Simulation summary

thermal ALD of Rh on Rh(111) from RhCp(CO)2, then N2H4, doses: 10 Pa for 2 s then 100 Pa for 10 s, with 5 s purges by a mean-field microkinetic model on optB88-vdW//rev-vdW-DF2 (worse than guessing on published processes) (remark: this model missed its lab check; the model has no sink for the precursor's carbon, so any that stays limits growth; near this end, the cycles swing, perhaps falsely, and their mean is taken) → lower limit of the ALD temperature window (scanned from 50 to 400 °C) 400 °C